According to HSE06, Li migration by the vacancy mechanism in CaF2 (Fm-3m) (path: the lowest for long-range travel, on Ca's site, paired with a vacancy of Ca, charge -3) (remark: the pair may not be bound; not checked against measurements) has an activation barrier for hopping of 1.62 eV, a volume of migration, defined as +∂E_m/∂p of 8.3 Å3, a dE_m/dε for in-plane biaxial strain, (001) plane (ε > 0 in tension, min. over orientations) of -150 meV/%, a strain derivative of the migration barrier for biaxial strain in the (001) plane (tensile positive), maximum over orientations of 37 meV/%, a smallest signed change in migration barrier per unit tensile strain over all orientations, uniaxial stress along [110] of -66 meV/% and a largest (most positive) strain coefficient of the migration energy among orientations, under uniaxial tension along [110] of 59 meV/%. At the PBEsol on r2SCAN geometries level, Mg_i diffusion in hafnium monocarbide (Fm-3m) (remark: not checked against measurements) shows a migration barrier in all three dimensions of 1.56 eV and a highest saddle-point energy along the Mg diffusion path relative to bulk Mg of 9.49 eV. At the PBEsol on r2SCAN geometries level, Sb diffusion by exchange with a vacancy in titanium monocarbide (Fm-3m) (substitutional on the C site, paired with V_C) (remark: not checked against measurements; activation energies built on it missed their lab check) shows a migration barrier in all three dimensions of 2.90 eV and a maximum saddle-point energy of the dopant-moving jumps, with the lowest dopant–vacancy pair as zero of 1.92 eV. At the HSE06 level, Cr_i diffusion in 4H-carborundum (path: the lowest for long-range travel within one plane, charge +1) (remark: a change of spin could lower the barrier; not checked against measurements) shows an activation barrier for hopping of 3.47 eV and a volume of migration, defined as +∂E_m/∂p of 8.4 Å3.